First-principles data

Hg₃ZnSeTe₃ (Pmm2), +2.4% biaxial strain in the (001) plane, other dimensions held
functional: r²SCAN
remark: without LO-TO splitting
maximum zone-center phonon frequency (no LO-TO splitting): 162 cm⁻¹

YHfN (P6̄m2)
functional: HSE
density of states N(E) averaged over approximately EF ± 0.2 eV: 0.260 states/eV per atom
G_Hill: 83.27 GPa
Young's modulus (Voigt–Reuss–Hill average): 203.6 GPa
elastic stiffness coefficient c11: 274.1 GPa
elastic stiffness coefficient c12: 76.07 GPa
elastic stiffness coefficient c13: 42.36 GPa

ZnMoN2 (P63/mmc)
functional: r²SCAN
frequency of the lowest Γ-point optical mode (negative values denote imaginary frequencies): 71.71 cm⁻¹

Mg2Cd (C2/c)
functional: HSE
atomic volume: 21.8 Å3/atom

Ga2AlN2P (P3m1), +1% biaxial strain in the (11-20) plane
functional: mTASK
density of states N(E) averaged over approximately EF ± 0.2 eV: 0.042 states/eV per atom

Ga₄C₃ (R3̄m), +1.6% biaxial strain in the (0001) plane, other dimensions held
functional: GGA-PBEsol
frequency of the lowest Γ-point optical mode (negative values denote imaginary frequencies): 91.91 cm⁻¹

SrCaAu₂ (Fm3̄m)
functional: HSE
frequency of the lowest Γ-point optical mode (negative values denote imaginary frequencies): 41.75 cm⁻¹

Bi₂S₂Se (R3̄m)
functional: mBJ
remark: doubtful
directionally averaged hole effective mass (harmonic mean): 1.639 m_0

Pd₂CuAs (Fm3̄m)
functional: r²SCAN
length of lattice vector a: 6.124 Å
theoretical density: 10.16 g/cm3
mean distance to the closest neighbouring atom: 2.652 Å

half-Heusler MgPtSb (F-43m), +1% biaxial strain in the (110) plane
functional: HSE12s
remark: without LO-TO splitting
maximum zone-center phonon frequency (no LO-TO splitting): 239 cm⁻¹

NiAu (P4/nmm)
functional: HISS
remark: doubtful: the cell isn't fully relaxed
density of states N(E) averaged over approximately EF ± 0.2 eV: 0.305 states/eV per atom
spin polarization ratio near the Fermi energy: -31.86 %
maximum local spin moment: 1.131 Bohr magnetons

CaAuSi (P-6m2), on the lattice of SrAuSi
functional: r²SCAN
density of states N(E) averaged over approximately EF ± 0.2 eV: 0.423 states/eV per atom
average band velocity magnitude at EF: 7.139 10⁵ m/s
Drude ħω_p (rms average over x, y and z): 5.239 eV
intraband plasma frequency ωp (E ∥ ab): 6.037 eV
ωp ∥ c: 3.072 eV
orientationally averaged ρλ figure of merit: 15.12 10⁻¹⁶ Ω m²

Fr₂AsOCl₄F (I4mm), -0.8% uniaxial strain along [001]
functional: HSEsol
calculated smallest valence-to-conduction band gap at the same k-point: 3.451 eV

GdScO₂ (R3̄m), at 4 GPa
functional: HSE
maximum local spin moment: 6.842 Bohr magnetons

TaV3Pt4 (I4/mmm)
functional: LDA
remark: doubtful: it includes the strain energy of another functional's geometry
energy of mixing ΔE_mix (reference states: VPt and TaPt, both in space group P4/mmm): 9.712 meV per atom

Zr2RuIn (P4/mmm), at 8 GPa
functional: PET-OMAD-S (machine-learned potential)
remark: without LO-TO splitting
maximum zone-center phonon frequency (no LO-TO splitting): 218 cm⁻¹

Ge7Si3 (R3m), +1.6% biaxial strain in the (11-20) plane
functional: GGA-PBEsol
elastic strain energy: 5.936 meV per atom
mean biaxial stress (tension positive): 2.658 GPa

ZrRuZnIn (F-43m)
functional: GGA-PBEsol
B0: 149 GPa

V₄ZnGeC₂ (P6̄m2)
functional: TM
atomic volume: 11.7 Å3/atom

LiScI₄ (P2/m)
functional: HSE06+D3
atomic volume: 35.5 Å3/atom

BaZnSbH (P3m1)
functional: HSE
E_f: -0.78 eV atom⁻¹

Sr₂CoZnO₂Se₂ (P3m1), -1.5% uniaxial strain along [11-20], other dimensions held
functional: GGA-PBEsol
remark: not the ground state; doubtful: the k-mesh, or the interpolation on it, may be too coarse; without LO-TO splitting
maximum zone-center phonon frequency (no LO-TO splitting): 624 cm⁻¹

B2NP (Pmn21), at 9 GPa
functional: r²SCAN
remark: without LO-TO splitting
maximum zone-center phonon frequency (no LO-TO splitting): 1031 cm⁻¹

CdHgZn₂Se₄ (P3m1), +4.5% shear strain between [11-20] and [1-100]
functional: r²SCAN
calculated smallest valence-to-conduction band gap at the same k-point: 0.499 eV

AgCu₂PS₄ (Pmn2₁)
functional: r²SCAN
longest P bond length in the first coordination shell: 2.082 Å

BaNiO₃ (P6₃mc)
functional: r²SCAN
remark: doubtful; without LO-TO splitting
maximum zone-center phonon frequency (no LO-TO splitting): 648 cm⁻¹

HfTaCu (P4/nmm)
functional: LDA
density of states N(E) averaged over approximately EF ± 0.2 eV: 1.263 states/eV per atom

RbKMg₂Sb₂ (P4mm)
functional: HSE
calculated bandgap energy: 1.76 eV

Hf₂TiTe₆ (P3̄m1), -1% biaxial strain in the (0001) plane
functional: rVV10
remark: without LO-TO splitting
maximum zone-center phonon frequency (no LO-TO splitting): 240 cm⁻¹

BaSrAu₄Ag₂Zn₄ (C2/m), at 6 GPa
functional: r²SCAN+SOC
density of states N(E) averaged over approximately EF ± 0.4 eV: 0.312 states/eV per atom

BaSrAl₄O₈ (P3̄1m)
functional: r²SCAN+D4
electron band mass: 0.41 m_0

Cs₂ThCl₄IBr (Cm)
functional: GGA-PBEsol
remark: doubtful
directionally averaged hole effective mass (harmonic mean): 4.583 m_0